Computed values

With r2SCAN on r2SCAN+rVV10 geometries, we obtain for the reaction B-C + H2O → B-OH + H-C of one molecule with one B-C bond in Si28B24N54C8H10 model of amorphous SiBCN with 8 at.% hydrogen (for cleavage of one typical 1.61 Å bond between the attacked B center with 2 N and 1 C ligands and a leaving C shared by 1 B and 3 Si at 102, 110 and 132 degrees to that bond) (remark: barely checked against measurements; the glass is a bond-switching model; other bonds change too; this glass's gap and easiest reactions may be those of defects; probably about 0.2 eV too low, to judge by coupled cluster on molecules; a higher saddle may lie on the way) a transition-state energy (relative to the free gas and the empty glass) of 1.08 eV and an activation barrier (from the molecule's lowest state beside the bond) of 1.55 eV. Calculations on the aqueous oxidation of the Si-Si bond of Si(SiH3)2(OH)-SiH3 (a cluster model of silicon) by H2O2 (6 further explicit waters, etchant at 1 mol/L, multistep oxidation) with ωB97M-V/SMD//B3LYP-D4 (remark: this method missed its lab check) yield a Gibbs energy barrier at 25 °C (largest rise from the reactants or any minimum reached first) of 87.7 kJ/mol, a log10 of the Eyring rate per bond in s⁻¹ (25 °C, 1 mol/L of etchant) of -2.6 and a log10 of the second-order Eyring rate constant per bond in L mol⁻¹ s⁻¹ (25 °C, dilute limit) of -2.6. Calculations on Zn on In's site next to interstitial H in bixbyite In2O3 (space group Ia-3) (charge +1, spin 1/2, on the In site with 6 O at a mean 2.19 Å, about C1 symmetry) with hybrid DFT (HSE06) yield a net spin on all the H atoms of 0.00 electrons, a net spin on all the In atoms of -0.03 electrons, a net spin on all the O atoms of 1.02 electrons and a net spin on all the Zn atoms of 0.00 electrons. Calculations on MoCl5 adsorbed on a full inhibitor layer of trimethoxy(phenyl)silane (bound by SiPh(OMe)3 + H* → SiC8H11O2* + CH4O; 2.1 per nm²), less one molecule per cell, on a-SiO2 with a surface OH coverage of 4.1 per nm² (A = 1.45 nm², P = 10 Pa) with transition-state theory on rev-vdW-DF2//r2SCAN+rVV10 (remark: not checked against measurements; one patch of a glass that a learned potential made; the reference layer relaxed to a lower form; the slab has a lower form; with estimated vibrations) yield a log10 of the equilibrium fractional coverage by the intact molecule, ignoring reactions (400 °C) of -6.2.